First-principles data

DFT (r2SCAN) predicts that Y2NiGaSi5 (yttrium nickel gallium silicide) (#38) has an energy of formation of -0.5 eV/atom.
DFT (r2SCAN) predicts that the (001) face of DyScS3 (dysprosium scandium sulfide) (#62) has a surface energy of 0.9 J/m2.
r²SCAN+DMFT at 600 K gives Ca2IrO4 (calcium iridium oxide) (#189) a resistivity's change with a tenth of the assumed scattering rate of 18 % and a paramagnet's electronic thermal conductivity at 600 K by DMFT of 0.4 W/(m K).
r²SCAN+rVV10 gives AgCuZnSiTe4 (I-4) a theoretical least direct gap of 0.86 eV.
HSEsol gives LaGaTe2 (R-3m) an electronic permittivity of 10.14, a lowest optical vibration at Γ of 66 cm⁻¹ and a highest vibration at Γ, with the longitudinal shift of 162 cm⁻¹.
hybrid DFT (HSE06) predicts that Ag2S3SeSnZn (#8) has a theoretical least direct gap of 1.12 eV.
DFT (r2SCAN) predicts that MgTa2N4 (Cmcm) has a density of 9.45 g/cm³, an energy above competing phases of 89 meV/atom and a cohesive energy of 6.46 eV/atom.
Meep, on r²SCAN gives As6Sc8Se (#225) a wire-grid extinction ratio at 193 nm of 18.5 dB and a wire-grid transmittance at 193 nm of 27 %.